| crystal | system | method | remark | favored charge state with the Fermi energy at the 4H-SiC VBM [e] | q(E_F = E_C), 4H-SiC [e] |
|---|---|---|---|---|---|
| near-interface V_O–H complex for SiO2 on polar-face 4H-SiC | d = 0.7 Å into a-SiO2 from interface 2, 4H-SiC(000-1) C face / a-SiO2 | hybrid DFT (HSE06) | one site in one model; shallow levels aren't counted | 1 | -1 |